* Mo₂Se₆Ti in C2/m: LDA (remark: doubtful: it includes the strain energy of another functional's geometry) formation energy from the elements -0.74 eV/atom
* BaFeLa₂ in R3̄m: PET-OMat-S (machine-learned potential) formation energy from the elements 0.17 eV/atom
* UPdGa in P-62m: r2SCAN (remark: doubtful: it includes the strain energy of another functional's geometry) formation energy from the elements -0.52 eV/atom
* Sc3Au2Zn2In2 in Cm: SevenNet-0 (machine-learned potential) formation energy from the elements -0.55 eV/atom
* As₂CeCoNi in P4/nmm: r2SCAN formation energy from the elements -0.85 eV/atom
* TaMnC in P-62m: r2SCAN formation energy from the elements -0.18 eV/atom
* Cu₄In₄La₃ in I4̄3m: PET-OMat-S (machine-learned potential) formation energy from the elements -0.29 eV/atom
* N2Se3O2 in C2/c: rev-vdW-DF2 formation energy from the elements 0.19 eV/atom
* Fe₄GaOs₂Sn in Amm2: PBEsol formation energy from the elements 0.14 eV/atom
* Hf2ZrNi4Sb4 in I-42m: HSE06 (remark: doubtful: it includes the strain energy of another functional's geometry) formation energy from the elements -0.76 eV/atom
* BiRbSn in P6₃mc: r2SCAN formation energy from the elements -0.35 eV/atom
* F₆HfMn in R3̄: vdW-DF-cx (remark: doubtful: it includes the strain energy of another functional's geometry) formation energy from the elements -3.33 eV/atom
* Pb4HfZr3S12 in Pm: HSE06 formation energy from the elements -1.27 eV/atom
* BaSrPt2Ge6 in Amm2: PBEsol formation energy from the elements -0.69 eV/atom
* B₄P₅Sb in R3m: HSE06 (remark: doubtful: it includes the strain energy of another functional's geometry) formation energy from the elements -0.23 eV/atom
* Cu3RuF7 in Cm: r2SCAN (remark: doubtful: it includes the strain energy of another functional's geometry) formation energy from the elements -1.56 eV/atom
* Pt₅Rh in Cmmm: HSE06 formation energy from the elements 0.00 eV/atom
* In₂PdY₆ in P6̄2m: LDA (remark: doubtful: it includes the strain energy of another functional's geometry) formation energy from the elements -0.45 eV/atom
* As₄CaCdGe₂ in P1: HSE06 (remark: doubtful: it includes the strain energy of another functional's geometry) formation energy from the elements -0.31 eV/atom
* Cu₂GeLuP in I4mm: r2SCAN formation energy from the elements -0.52 eV/atom
* Al₄NP₂Sb in Ima2: HSE06 (remark: doubtful: it includes the strain energy of another functional's geometry) formation energy from the elements -0.45 eV/atom
* KTlZn2P2 in P-3m1: r2SCAN formation energy from the elements -0.37 eV/atom
* NbS₃Sr in Pm3̄m: PET-MAD-S 1.6 (machine-learned potential) formation energy from the elements -1.56 eV/atom
* PtPdGeSi in P4mm: r2SCAN formation energy from the elements -0.42 eV/atom
* B₄La₂Ni₄Rh in Fmmm: AM05 (remark: doubtful: it includes the strain energy of another functional's geometry) formation energy from the elements -0.46 eV/atom
* HfPt3Si4 in Pm: r2SCAN (remark: doubtful: it includes the strain energy of another functional's geometry) formation energy from the elements -0.59 eV/atom
* LiCu3 in Pm-3m: PET-MAD-S 1.6 (machine-learned potential) formation energy from the elements -0.03 eV/atom
* AgCo₂Nb in Fm3̄m: RPA@PBEsol (remark: doubtful: it includes the strain energy of another functional's geometry) formation energy from the elements 0.15 eV/atom
* La2GeCl2 in R-3m: vdW-DF-C09 formation energy from the elements -1.87 eV/atom
* Ir₂Ta₃V in Fmm2: r2SCAN+rVV10 formation energy from the elements -0.36 eV/atom
* Au₁₂Mg₃W in P4/mmm: HSE06 (remark: doubtful: it includes the strain energy of another functional's geometry) formation energy from the elements -0.08 eV/atom
* LaOSi in C2/m: SevenNet-0 (machine-learned potential) formation energy from the elements -2.12 eV/atom